First-principles data

## PtS$_4$Se$_2$Sn$_2$ in P3m1, trigonal
PET-OMat-S+D3(BJ) (machine-learned potential) results
shear modulus (Hill average): 25.57 GPa
Young's modulus (Hill average): 64.50 GPa
elastic constant C11: 136.6 GPa
elastic constant C12: 44.38 GPa
elastic constant C13: 23.14 GPa
elastic constant C33: 38.08 GPa

## Li2Ba2PAs in P-6m2
PET-OMat-S+D3(BJ) (machine-learned potential) results
shear modulus (Hill average): 29.81 GPa
Young's modulus (Hill average): 71.90 GPa
elastic constant C11: 83.38 GPa
elastic constant C12: 17.19 GPa
elastic constant C13: 26.73 GPa
elastic constant C33: 60.42 GPa

## Cl$_6$K$_2$Si in Fm-3m, cubic
DFT (PBEsol) results
shear modulus (Hill average): 8.66 GPa
Young's modulus (Hill average): 21.94 GPa
elastic constant C11: 23.71 GPa
elastic constant C12: 11.69 GPa
elastic constant C44: 11.06 GPa

## AuMgZn$_2$ in P4/mmm, tetragonal
SevenNet-0 (machine-learned potential) results
shear modulus (Hill average): 11.41 GPa
Young's modulus (Hill average): 32.51 GPa
elastic constant C11: 83.23 GPa
elastic constant C12: 67.11 GPa
elastic constant C13: 61.01 GPa
elastic constant C33: 104.5 GPa

## Na$_6$O$_2$S in P-31m, trigonal
MACE-MPA-0 (machine-learned potential) results
shear modulus (Hill average): 14.43 GPa
Young's modulus (Hill average): 36.50 GPa
elastic constant C11: 54.94 GPa
elastic constant C12: 22.29 GPa
elastic constant C13: 16.54 GPa
elastic constant C33: 28.08 GPa

## BeK$_2$O$_2$ in I4/mmm, tetragonal
DFT (PBEsol) results
shear modulus (Hill average): 14.17 GPa
Young's modulus (Hill average): 37.52 GPa
elastic constant C11: 52.60 GPa
elastic constant C12: 21.06 GPa
elastic constant C13: 22.56 GPa

## Co$_3$GeMn$_3$Si$_2$Zr$_3$ in Imm2, orthorhombic
DFT (PBEsol) results
shear modulus (Hill average): 95.74 GPa
Young's modulus (Hill average): 248.9 GPa
highest zone-centre vibration of the computed cell: 333.3 cm⁻¹
energy of mixing from ZrMnCoGe and ZrMnCoSi in the F-43m structure: -0.244 meV/atom
Poisson's ratio (Hill average): 0.300
longitudinal speed of sound in a polycrystal: 6.489 km/s

## K2SnCd2Te4 in C2/m
PET-OMat-S (machine-learned potential) results
shear modulus (Hill average): 8.93 GPa
Young's modulus (Hill average): 23.03 GPa
Poisson's ratio (Hill average): 0.289
longitudinal speed of sound in a polycrystal: 2.522 km/s
transverse speed of sound in a polycrystal: 1.373 km/s
elastic Debye temperature: 137.7 K

## Sr2SbSnAs in P21/m
DFT (PBEsol) results
shear modulus (Hill average): 12.63 GPa
Young's modulus (Hill average): 33.53 GPa
Poisson's ratio (Hill average): 0.328
longitudinal speed of sound in a polycrystal: 3.171 km/s
transverse speed of sound in a polycrystal: 1.605 km/s

## Ag$_2$SbSc in P4/mmm, tetragonal
PET-OMAD-S (machine-learned potential) results
shear modulus (Hill average): 37.23 GPa
Young's modulus (Hill average): 97.28 GPa
elastic constant C11: 135.0 GPa
elastic constant C12: 79.91 GPa
elastic constant C13: 58.88 GPa
elastic constant C33: 103.2 GPa

## CCsP in R3m, rhombohedral
HISS+SOC results
shear modulus (Hill average): 2.39 GPa
Young's modulus (Hill average): 6.44 GPa
highest zone-centre vibration of the computed cell: 1311 cm⁻¹
Poisson's ratio (Hill average): 0.348
longitudinal speed of sound in a polycrystal: 2.091 km/s
transverse speed of sound in a polycrystal: 1.010 km/s

## C$_2$N$_2$Nb$_3$Zr in P3m1, trigonal
SevenNet-0 (machine-learned potential) results
shear modulus (Hill average): 101.0 GPa
Young's modulus (Hill average): 266.0 GPa
elastic constant C11: 361.3 GPa
elastic constant C12: 126.2 GPa
elastic constant C13: 172.2 GPa
elastic constant C33: 606.4 GPa